a single N-for-O substitution in an amorphous oxide with cation composition In:Ga:Zn = 1:4:1 (O site with O–Ga bonds of 1.80, 1.81 and 2.03 Å before defect formation, εF at the CBM, μ = ½E(N2) and ½E(O2)) was studied in r2SCAN (remark: a learned potential made the glass; not checked against measurements, and a related check on crystals missed; a single hole may be bound too weakly; one site in one model), where its formation energy (charge 0) equals 4.63 eV.
Within harmonic transition-state theory on r2SCAN+rVV10//rev-vdW-DF2, CH3NCH2(ads) → CH3NCH(ads) + H(ads) on TiSi(210) (Si termination, b < c < a setting) (remark: the same calculation in rev-vdW-DF2 missed its lab check on barriers) is found to have a log10 of the forward rate constant in s⁻¹ (200 °C) of 5.9, a log10 of the forward rate constant in s⁻¹ (300 °C) of 7.2, a log10 of the forward rate constant in s⁻¹ (400 °C) of 8.1, a log10 of the backward rate constant in s⁻¹ (300 °C, per site at unit coverages) of 8.2 and a log10 of the reaction probability per collision from the gas (300 °C) of 0.0.
Within PBEsol ΔSCF on r2SCAN+rVV10 geometries, a surface Al atom (bonded to 6 Ni and 2 Al, and to O of the adsorbate; 0.2 Å above the adsorbate-free surface's top heavy atom) beside intact adsorbed EtOH on bare NiAl(110) (coverage 1.08 per nm²) (remark: its lab check passed, but had no case like this; its calibration, in a metal, may not carry over) is found to have a core-level Al 2p3/2 binding energy (from the Fermi level, calibrated to one measured line) of 72.88 eV.
CrB-type SrGe (space group No. 63) (r2SCAN-optimized geometry with lattice parameters c < a < b) was studied in PBEsol + Boltzmann transport with a constant mean free path (remark: not checked against measurements), where its transverse orbital magnetoresistance Δρ/ρ (averaged over three axes, with field times mean free path at 100 T nm) equals 1.2 %, its transverse orbital magnetoresistance Δρ/ρ (averaged over three axes, with field times mean free path at 1000 T nm) equals 47 %, its longitudinal orbital magnetoresistance Δρ/ρ (averaged over three axes, with field times mean free path at 100 T nm) equals 0.39 % and its longitudinal orbital magnetoresistance Δρ/ρ (averaged over three axes, with field times mean free path at 1000 T nm) equals 7.0 %.
The Ti_Hf defect in o-HfO2 (space group No. 29) (lowest formation energy configuration for each q) was studied in HSE06 (remark: the supercell may bias an open shell's anisotropy; not checked against measurements), where its change in formation energy at a hydrostatic volume change of -1.5% (charge -2, Fermi level at the valence band top) equals 88 meV, its change in formation energy at a hydrostatic volume change of +1.5% (charge -2, Fermi level at the valence band top) equals -80 meV, its change in formation energy at -2% biaxial strain in the (001) plane (charge -2, Fermi level at the valence band top) equals 39 meV, its change in formation energy at +2% biaxial strain in the (001) plane (charge -2, Fermi level at the valence band top) equals -103 meV, its change in formation energy at -1% strain under uniaxial stress along [100] (charge -2, Fermi level at the valence band top) equals -32 meV and its change in formation energy at +1% strain under uniaxial stress along [100] (charge -2, Fermi level at the valence band top) equals 28 meV.
the K–Lu pair (neutral atoms, isolated) (lowest-energy state found, classical scattering from the repulsive branch, K incident on Lu at rest, as a function of laboratory energy) was studied in scalar-relativistic r2SCAN (remark: not checked against measurements), where its nuclear stopping cross section (at 122 eV) equals 157 eV Å², its nuclear stopping cross section (at 367 eV) equals 284 eV Å², its nuclear stopping cross section (at 1223 eV) equals 506 eV Å² and its nuclear stopping cross section (at 3670 eV) equals 792 eV Å².
Within r2SCAN+rVV10, polar o-phase HfO2 with Zr replacing 25% of the cations plane by plane, in adjacent cation planes normal to its a axis (Hf24Zr8O64 cell, zero applied stress, homogeneous P reversal with polar → spacer and spacer → polar layer transformation) (remark: not checked against measurements; another path to the same state is lower) is found to have a switching barrier of 95.6 meV per formula unit.
the reaction SiFI* → SiI* + F* on Si-terminated C49-TiSi2(021) (axes a < c < b) was studied in r2SCAN+rVV10//rev-vdW-DF2 (remark: not checked against measurements), where its reaction energy (each species adsorbed separately) equals -0.23 eV.
Within PBEsol, the Sn_As defect in zinc-blende AlAs (space group No. 216) (q = -1) is found to have an on-site force constant of Sn (in any direction) of 10.8 eV/Å².
Within r2SCAN, the Cu_Si defect in Ni1 Si2 (space group No. 225) (remark: not checked against measurements; the real crystal may never be dilute in its defects) is found to have a formation energy relative to that of Cu's most stable site (extreme Ni-rich limit, where a native defect costs no energy) of 0.00 eV, a formation energy relative to that of Cu's most stable site (extreme Si-rich limit, where a native defect costs no energy) of 0.55 eV and a formation energy relative to that of Cu's most stable site (chemical potentials midway between their two extremes) of 0.00 eV.
Ag2 Mg1 Zn1 (space group No. 225) (monocrystalline with (111) top facet, current flow in the plane of that facet and normal to [10-1], zero surface specularity) was studied in r2SCAN + a Boltzmann size-effect model (remark: not checked against measurements; its bulk resistivity comes from a calculation that missed its lab check), where its thin-film resistivity at 295 K (5 nm thick) equals 13.9 μΩ cm, its thin-film resistivity at 295 K (10 nm thick) equals 9.46 μΩ cm and its thin-film resistivity at 295 K (20 nm thick) equals 7.02 μΩ cm.
The Ge_i defect in c-Si (charge +1, spin 1/2, about C3v symmetry, nucleus: Si with 4 Si at 2.35 to 2.38 Å, 5.09 Å from the atom with the most spin) was studied in HSE06 (remark: this charge is never the stable one; probably depends on the cell's size), where its net spin on the atom (in its Voronoi cell) equals 0.032 electrons, its net s spin on the atom (in its PAW sphere) equals 0.003 electrons and its net p spin on the atom (in its PAW sphere) equals 0.011 electrons.